DFT results

Mo2O3 (molybdenum(III) oxide) (#167); r2SCAN+U; net spin moment 0.00 μB/atom